## the reaction cyclo[C(CH2CH3)CH(O)CHCHCHCH]* + O* → cyclo[C(CH2CH2)CH(O)CHCHCHCH]* + OH* on Ru(10-11)
rev-vdW-DF2 results
remark: not checked against measurements
ΔE_rxn (species adsorbed separately): 0.23 eV

## a-Al2O3 with an OH site density of 7.2 sites/nm², reaction O-H* + Hf(NMe2)4 → O-Hf(NMe2)3* + HNMe2 (Hf(NMe2)4 = tetrakis(dimethylamido)hafnium) at a full inhibitor layer of ethanol (bound by EtOH + OH* → C2H5O* + H2O; 5.4 per nm²), surface cell area 1.11 nm²
r2SCAN+rVV10 results
remark: not checked against measurements; a surface atom is drawn up, over an unknown barrier; one patch of a glass that a learned potential made; the slab has a lower form
reaction energy from the separated reactants to the adsorbed products: -0.32 eV
energy of the separated products relative to the separated reactants: 0.08 eV